Calculated properties

With DFT-r2SCAN, we obtain for orthorhombic ZrTe5 (zirconium pentatelluride) (Cmcm) (remark: doubtful: it includes the strain energy of another functional's geometry) a ΔEf of -0.58 eV/atom. Calculations on trigonal SnSi2Ge3 (P3m1) with DFT-PBE yield a ΔEf of 0.08 eV/atom.